compound, symmetry, system, functional, remark, result, observed
rhombohedral Mg6WTeO12, R-3, -, PBEsol, -, mean electron mass 0.69 electron masses, -
layered hexagonal AlN, P63/mmc, -, PBE, doubtful, static permittivity 23.7, "AlN (wurtzite, P63mc): static permittivity = 9 (at 1 MHz)"
trigonal Nb3VC2 (niobium vanadium carbide), P3m1, +4.5% [1-100]/[11-20] shear strain, PBE, -, mean distance to the nearest neighbour 2.115 Å; shortest distance from Nb to its first shell of neighbours 2.152 Å; longest distance from Nb to its first shell of neighbours 2.225 Å, -
cubic LiLu4AlSe8 (lithium lutetium aluminum selenide), F-43m, -, PET-MAD-S 1.6 (machine-learned potential), -, shear modulus (Hill average) 24.92 GPa; Young's modulus (Hill average) 64.91 GPa; elastic constant C11 82.45 GPa; elastic constant C12 40.86 GPa; elastic constant C44 28.13 GPa, -
trigonal Mg2ZnO3 (magnesium zinc oxide), P-3m1, uniaxial strain ∥ [0001]: -1.6%, r2SCAN, -, "hole mass (harmonic mean over directions) 1.121 m_e; energy relative to the unstrained cell 2.425 meV/atom; uniaxial stress, positive in tension -5.088 GPa", -
trigonal Al3P2As, P3m1, -, r2SCAN, -, volume 21.3 Å³ per atom, -
Ge2SbGaS5, P3m1, -, rev-vdW-DF2, -, energy of formation -0.42 eV per atom, -
cubic Lu-Y-Os-Cu compound LuYOsCu, F-43m, -, r2SCAN, -, density of states within about 0.2 eV of the Fermi level 0.513 states/eV per atom; mean Fermi velocity 5.965 10⁵ m/s, -
monoclinic Pb2Hg2Se3Te, Pm, -, HSEsol, -, calculated smallest direct gap 1.230 eV, -
tetragonal Ga4Al3As6P, I-4m2, -, PBEsol, -, calculated band gap 1.01 eV, -
LaYCo4Au4As4, Pm, +2% uniaxial strain along [100], PW91, -, net moment 0.14 μB per atom, -
orthorhombic Ga7InN8 (gallium indium nitride), Cmmm, -, r2SCAN, -, volume 9.9 Å³ per atom, -